{"formula": "Mg3SeTe2", "sg": "I-4m2, no. 119", "xc": "HSE06", "calculated smallest direct gap [eV]": 3.038}
{"formula": "CuZr", "sg": "Cm", "case": "-1% biaxial strain in the (100) plane", "xc": "PBE", "volume [Å³ per atom]": 17.5}